Calculated properties

1. CaZrO3 (space group R3c), (11-20) surface, 5.6 Å film: rigid-ion Morse (force field) surface energy σ 1.8 J/m^2
2. Ir9HfSc2 (space group P4/mmm), neutral B interstitial (B(i)), 24-atom simulation cell: hybrid DFT (HSE06) density of electronic states g(E) within roughly 0.4 eV on either side of the Fermi level 0.531 states/eV per atom